First-principles data

- KGdS2 (R-3m), (11-20) surface plane, 8.1-Å-thick slab: DFT (r2SCAN) E_vac − E_CBM 2.13 eV
- Ca3Mg4Y2 (P-3m1), (10-10) surface, 9.5 Å film: r2SCAN+SOC calculated band gap 0.00 eV
- TiWMo2Si8 (P4/mmm): TM DOS near E_F (about ±0.4 eV) 0.223 states/eV per atom
- Y4Ag4SeS3Te4 (Pm): hybrid DFT (HSE06) mean interatomic distance between selenium and its 7 nearest neighbouring atoms 3.036 Å, mean interatomic distance between sulfur and its 7 nearest neighbouring atoms 2.996 Å
- NbWS3Te (Pmm2), Fe substituting for W (6-fold site), 12.5% Fe: optB88-vdW DOS near E_F (about ±0.4 eV) 0.368 states/eV per atom
- W3Mo (P4/mmm), neutral O_{i} center, simulation box of 32 atoms: hybrid DFT (HSE06) DOS near E_F (about ±0.4 eV) 0.362 states/eV per atom
- Cs3Rb2CuBi2 (R-3m): DFT (PBEsol) enthalpy of formation -0.31 eV atom⁻¹
- diindium pentatelluride (C2/m): PET-OMAD-S+D3(BJ) (machine-learned potential) (remark: without LO-TO splitting) top zone-centre optical mode 199 cm⁻¹